Calculated properties

Q: What does DFT-r2SCAN give for Sr₂Nb₂O₅ (I4/mmm)?
A: The formation energy is -2.87 eV/atom.

Task: estimate the r2SCAN+rVV10 result for CsIBr₂ (Pnma).
Answer: formation energy -1.14 eV/atom

Task: estimate the DFT-r2SCAN result for Cr₆B (Cmcm).
Answer: formation energy -0.09 eV/atom

Task: estimate the r2SCAN+rVV10 result for PdPb₂Se (R3̄m).
Answer: formation energy -0.28 eV/atom

Task: estimate the DFT-r2SCAN result for ScMoO2 (P-1).
Answer: formation energy -2.68 eV/atom

Q: What does DFT-r2SCAN give for Mg₄V₄Cr₅Cu₄Zn₃Sn₄ (C2/m)?
A: The formation energy is -0.03 eV/atom.

Task: estimate the r2SCAN+rVV10 result for Ni₅SbTe₇ (C2/m) (no spin).
Answer: formation energy -0.23 eV/atom

Task: estimate the DFT-r2SCAN result for Li₅Mg₃GeN₅ (P1).
Answer: formation energy -0.69 eV/atom